DFT results

zirconium tungsten oxide ZrW3O8 (#1) by HSE (remark: doubtful: it includes the strain energy of another functional's geometry) → energy of mixing from ZrO2 and WO2 in the P21/c structure 80.58 meV/atom